First-principles data

PET-OMat-S (machine-learned potential) predicts that Au1 Ga3 Zr2 in R-3m, rhombohedral (remark: without LO-TO splitting) has a maximum zone-center phonon frequency (no LO-TO splitting) of 280 1/cm. SevenNet-l3i5 (machine-learned potential) predicts that Cs2LiCoF6 in P-3m1 (remark: without LO-TO splitting) has a maximum zone-center phonon frequency (no LO-TO splitting) of 574 1/cm. r2SCAN gives K4 O5 W1 in I4, tetragonal a me* of 0.79 m₀. PBEsol+D3 gives ordered Ga0.25Al0.75P0.5As0.5 in C2, monoclinic a calculated energy band gap of 1.14 eV.